Calculated properties

r2SCAN+D3(BJ) gives the (11-20) surface of 2H-ScCuO2 (space group P63/mmc) (4.9 Å film) an ionization energy of 4.14 eV.